DFT results

K2Cu(C2O4)2·4H2O (No. 14); r2SCAN+rVV10 (remark: the magnetic order is undecided); net magnetization 0.0 μ_B/atom
Pr12Ni6Tl (Im-3), (321) surface, no spin; DFT-r2SCAN (remark: perhaps lowered by a distortion); γ_surf 1.0 J/m²
silver aluminum ditelluride (No. 122), light: 520, lifetime: 1, gap: HSE06, bands: semilocal, shift: 0.34; a photovoltaic cell's simulation (drift-diffusion from r2SCAN and HSE06, with an input set by hand) (remark: with an input set by hand); power conversion efficiency under 520 nm laser illumination 51.1 %; Voc (520 nm laser) 1.79 V; zero-bias spectral responsivity (SR) at a laser wavelength of 520 nm 357 mA/W; FF under 520 nm laser irradiation 80 %
tetragonal tungsten silicide(101) slab (No. 139); DFT-r2SCAN; workfunction 5.1 eV [measured: WSi2 (I4/mmm): work function = 4.7 eV (approximate mid-value of reported values)]
Th2C2As (No. 15); DFT-r2SCAN; bulk modulus B0 109 GPa
HfMn2O6 (No. 60); r2SCAN+U; theoretical density 7.25 g cm⁻³
SnCu2Se2S (No. 36); DFT-r2SCAN; heat of formation -0.3 eV/atom
monoclinic NaSbS2 (C2/c); r2SCAN+rVV10; energy liberated on incorporation of O2 4.58 eV per molecule; first-step O2 uptake by mass 15.3 %
V6GeP (No. 200); DFT-r2SCAN; bulk modulus B0 210 GPa
C3H8S2 (P21/c); r2SCAN+D4; bulk modulus B0 9 GPa
MgZr2H6 (P-3m1); DFT-r2SCAN (remark: the crystal is unstable); H2 release energy 0.75 eV per molecule
SrBi2O6 (P-31m); r2SCAN+rVV10; bulk modulus B0 86 GPa
In3AgP2Te2 (No. 115); r2SCAN+rVV10; net magnetization 0.0 μ_B/atom
rutile NiF2 (P42/mnm); r2SCAN+U; modulus of rigidity (G) 43 GPa; modulus of elasticity 117 GPa [measured: shear modulus = 45.9 GPa (rutile, 300 K, Hill average from single-crystal elastic constants, ultrasonic pulse)]
L12 NiFe3, double counting: fixed, bands: r2scan, kelvin: 600; r2SCAN+DMFT at 600 K with a fixed double counting, paramagnetic; computed paramagnetic-phase band gap from dynamical mean-field theory 0.0 eV
Th3La3Si4 (No. 38); the RPA on the volume (on r2SCAN's orbitals); equilibrium volume V0 within the random phase approximation (RPA) 26.42 Å3/atom
HfCo2B2 (I4/mmm); DFT-r2SCAN; net magnetization 0.0 μ_B/atom
AlPtNaO4 (No. 74); r2SCAN+rVV10; heat of formation -1.8 eV/atom
Ga2Mg2SrN4(001) slab (No. 12); DFT-r2SCAN (remark: may be polar); γ_surf 2.1 J/m²
FeYH4 (No. 63); DFT-HSE06; computed smallest direct gap 0.62 eV
potassium aurate(III) (No. 47), (010) surface plane; DFT-r2SCAN; ionisation energy 3.0 eV
V2Al4O9 (No. 165); r2SCAN+U+rVV10; atomic volume 9 Å3/atom
niobium tetratelluride(210) slab (No. 124); r2SCAN+rVV10; γ_surf 0.3 J/m²
Al2Ti6N (No. 139); DFT-r2SCAN; modulus of rigidity (G) 51 GPa; modulus of elasticity 138 GPa